DFT results

CsSmP4O12 [P2_1/c, monoclinic] was studied in r2SCAN meta-GGA (remark: 4f levels left out), where its calculated electronic band gap equals 6.45 eV. Within r²SCAN+rVV10, Au2Se3 (gold(III) selenide) [C2/c, monoclinic] is found to have a calculated electronic band gap of 0.13 eV. K2PbVCl8 [P2/m, monoclinic] was studied in r²SCAN+U+rVV10, where its calculated electronic band gap equals 0.43 eV. CsCeMnTe3 [Cmcm, orthorhombic] was studied in HSE06 hybrid DFT, where its calculated electronic band gap equals 2.38 eV. Within r²SCAN+rVV10, PdZrTe2 [P2_1/c, monoclinic] is found to have a calculated electronic band gap of 0.00 eV. Within r²SCAN+U, Tl3CeBr6 [P2_1/c, monoclinic] is found to have a calculated electronic band gap of 2.13 eV. NiCoCr4S8 [F-43m, cubic] was studied in HSE06 hybrid DFT, where its calculated electronic band gap equals 1.37 eV. PdCuAsO [P4/nmm, tetragonal] was studied in HSE06 hybrid DFT, where its calculated electronic band gap equals 0.00 eV. Ba3VO5 [I4/mcm, tetragonal] was studied in HSE06 hybrid DFT, where its calculated electronic band gap equals 2.54 eV. Within r2SCAN meta-GGA, Cr3NiPt12 [P4/mmm] is found to have a calculated electronic band gap of 0.00 eV. Within HSE06 hybrid DFT, Rb2IBr8 [P-1, triclinic] is found to have a calculated electronic band gap of 0.72 eV. Within HSE06 hybrid DFT, KPbP [P63mc] is found to have a calculated electronic band gap of 0.94 eV.